Simulation summary

LiVRuSi [F-43m] / r2SCAN meta-GGA / lowest optical phonon at the zone centre (negative if imaginary) 243.2 cm⁻¹